## monoclinic Ta$_2$HfSnSe$_8$ (C2/m, No. 12)
HSE06+D3(BJ) results
remark: doubtful: the cell and its end members may not have kept one structure
enthalpy of mixing ΔH$_{mix}$ from the P2/m end members TaSnSe$_4$ and TaHfSe$_4$: 21.85 meV/atom